DFT results

compound & symmetry & case & functional & remark & ΔHf [eV atom⁻¹] \\
\hline
Ge5Si & P21/m, no. 11 & - & r2SCAN & - & 0.01 \\
PbZnSeTe & P3m1, no. 156 & free-standing 2D crystal, 1-layer slab & PET-OMat-S+D3(BJ) (machine-learned potential) & - & -0.16 \\
Sr7CaMg2Zn6 & Fmm2, no. 42 & - & WC & doubtful: it includes the strain energy of another functional's geometry & -0.06 \\
AlIn5Ga2Te2Se6 & Pm & - & r²SCAN+D3(BJ) & doubtful: it includes the strain energy of another functional's geometry & -0.58 \\
HfTi3Se8 & P1 & - & MS0 & doubtful: it includes the strain energy of another functional's geometry & -1.02 \\
Ca2Pd3RhGe2P2 & C2, no. 5 & - & r2SCAN & - & -0.85 \\
HfTi4N4 & I4/m, no. 87 & - & r2SCAN & - & -1.77 \\
Ag2SiS3 & Cmc21, no. 36 & - & PET-OMAD-S (machine-learned potential) & - & -0.38 \\
VCrRuGa & F-43m & - & OFR2 & doubtful: it includes the strain energy of another functional's geometry & -0.27 \\
Ag2AuVSe4 & P-42m, no. 111 & - & SevenNet-l3i5 (machine-learned potential) & - & -0.34 \\
Ti3Se & I-4 & - & TM & doubtful: it includes the strain energy of another functional's geometry & -0.71 \\
CaIrP & I41md, no. 109 & - & r²SCAN+SOC & doubtful: it includes the strain energy of another functional's geometry & -1.05 \\
Mg3La3Ir2Au & P-62m, no. 189 & - & r2SCAN & - & -0.68 \\
Bi3GaS3TeSe2 & Pm, no. 6 & - & r²SCAN+rVV10 & - & -0.44 \\
MgZn7SeTe7 & Pmm2 & - & r²SCAN+D3(BJ)-ATM & - & -0.64 \\
Sr4Au6AlGa & Fmm2, no. 42 & - & BEEF-vdW & doubtful: it includes the strain energy of another functional's geometry & -0.68 \\
AgInTeSe & P21, no. 4 & - & PBEsol & - & -0.25 \\
ScZrBi & P4/nmm, no. 129 & - & r2SCAN & - & -0.60 \\
Ba2YNbO6 & Fm-3m & - & PBEsol & - & -3.20 \\
La2PdGa10 & I4/mmm, no. 139 & - & vdW-DF3-opt1 & doubtful: it includes the strain energy of another functional's geometry & -0.54 \\
Nb2V3Tl & Amm2, no. 38 & - & PET-OMat-S (machine-learned potential) & - & 0.22 \\
FePt5Zn4 & P4/mmm & - & optB88-vdW & doubtful: it includes the strain energy of another functional's geometry & -0.53 \\
Cs2TlSb & P21/m, no. 11 & - & HSE06 & - & -0.39 \\
MgAl2Se4 & R-3m, no. 166 & - & LDA & - & -0.95 \\